Calculated properties

Calculations on SrNiTeO₆ (space group P312, #149) with SCAN+rVV10 yield a harmonic mean of the directional hole effective masses of 3.529 m₀. With DFT (LDA), we obtain for SrCdH₄F₈ (space group F222, #22) (remark: doubtful) a harmonic mean of the directional hole effective masses of 6.668 m₀. Calculations on Mg4CdHgSe6 (space group P1) with DFT (r2SCAN) (remark: doubtful) yield a harmonic mean of the directional hole effective masses of 0.465 m₀. Calculations on wurtzite AlAs (space group P63mc) with HISS yield a harmonic mean of the directional hole effective masses of 0.327 m₀. Calculations on Nb₂Rh₂InSb (space group I4̄2d, #122) with MGGAC yield a harmonic mean of the directional hole effective masses of 0.297 m₀. With DFT (r2SCAN), we obtain for rutile TiO₂ a harmonic mean of the directional hole effective masses of 2.469 m₀. Experiment gives TiO2 (anatase, I41/amd) a hole mass of 0.8 m_e (298 K). Calculations on Y₃BiMo₄N₁₂ (space group C2, #5) with DFT (PBEsol) yield a harmonic mean of the directional hole effective masses of 1.907 m₀, a median of the optical transition energies of 4.317 eV and a ΔH_mix relative to YMoN₃ (C2/c) and BiMoN₃ (C2/c) of 9.741 meV atom⁻¹. Calculations on BaSrPbV2O8 (space group R3m) with GAM (remark: doubtful) yield a harmonic mean of the directional hole effective masses of 2.775 m₀.